[hybrid DFT (HSE06)] cubic Y2O3 in Ia-3, interstitial H next to interstitial H, charge -1, spin 1/2, about C3 symmetry, nucleus: Y with 6 O at 2.26 to 2.32 Å and 1 H at 2.46 Å, 2.46 Å from the atom with the most spin, mean of 3 alike (remark: this charge is never the stable one; the isotropic part lacks core polarization): smallest-magnitude principal value of the ⁸⁹Y hyperfine tensor = 7.35 MHz, ⁸⁹Y hyperfine A-tensor eigenvalue of second-largest magnitude = 7.95 MHz, ⁸⁹Y hyperfine A-tensor eigenvalue of largest magnitude = 8.04 MHz